Simulation summary

With r2SCAN, we obtain for a rhombohedral TiTaCN(11-20) slab in R3m (4.6 Å thin film) a γ_surf of 3.30 J/m^2.
With PBEsol, we obtain for a tetragonal Hf4GeSi(1 0 0) slab in I422 (9.8 Å thin film) a γ_surf of 2.73 J/m^2.